Calculated properties

Crystal & Case & Theory & Remark & Result \\
\hline
otherwise H-covered Si(001)-2×1 & reaction SiH2Cl2(g) → SiH2Cl* + Cl* (dissociative adsorption) at neighbouring atoms of two dimers in one row (bare Si and bare Si), 2.36 nm² cell & transition-state theory on HSE06-D3(BJ)//r2SCAN+rVV10 & r2SCAN+rVV10 missed its lab check on barriers & lg(k/s⁻¹), adsorbed state → TS, at 800 °C 10.6; lg(k/s⁻¹), adsorbed state → TS, at 1000 °C 10.8 \\
H-terminated Si(001)-(2×1) with one subsurface Ge atom directly below the reaction site & reaction Si3H8(g) + H* → SiH3* + Si2H6(g) (exchange with a surface group; the molecule's Si atom gives one of its own H atoms to the leaving group, and takes the surface's) at a surface Si atom, 2.36 nm² slab cell & transition-state theory on HSE06-D3(BJ)//r2SCAN+rVV10 & not checked against measurements; a higher saddle may lie on the way; a lower path may exist & lg(k/s⁻¹), adsorbed state → TS, at 800 °C 3.9; lg(k/s⁻¹), adsorbed state → TS, at 1000 °C 5.2 \\
(101) face of α-cristobalite (SiO$_{2}$) bearing 4.9 single silanols (≡Si–OH) per square nanometre & reaction O-H* + InCl3 → O-InCl2* + HCl (first ligand exchange), periodic cell with a 1.63 nm² cross section & transition-state theory on HSE06-D3(BJ)//r2SCAN+rVV10 & r2SCAN+rVV10 missed its lab check on barriers; the products lie above the transition state & log10(k$_{f}$/s⁻¹) at 100 °C starting from the adsorbed pre-reaction complex 3.1; log10(k$_{f}$/s⁻¹) at 200 °C starting from the adsorbed pre-reaction complex 5.0; log10(k$_{f}$/s⁻¹) at 300 °C starting from the adsorbed pre-reaction complex 6.2; log10(k$_{f}$/s⁻¹) at 400 °C starting from the adsorbed pre-reaction complex 7.1 \\